Li5CSe2 in C2/m; hybrid DFT (HSE06); calculated band gap: 3.53 eV